## amorphous HfO2/monolayer WS2 stack, O vacancy (charge +2; 3.2 Å into the amorphous HfO2 from the interface; nearest its centre are Hf at 2.1 Å, Hf at 2.2 Å and O at 2.2 Å) in a stack
PBEsol on HSE06+D3(BJ) geometries results
remark: atoms' shifts narrowly missed their lab check; one small model of the interface
initial-state Hf 4f BE with the defect minus that without it, for one atom 2.1 Å from the defect center: 0.71 eV
initial-state Hf 4f BE with the defect minus that without it, for one atom 2.2 Å from the defect center: 0.75 eV
initial-state O 1s BE with the defect minus that without it, for one atom 2.2 Å from the defect center: 0.88 eV
initial-state O 1s BE with the defect minus that without it, for one atom 2.4 Å from the defect center: 0.83 eV
initial-state O 1s BE with the defect minus that without it, for one atom 2.5 Å from the defect center: 0.67 eV
initial-state Hf 4f BE with the defect minus that without it, for one atom 2.6 Å from the defect center: 0.31 eV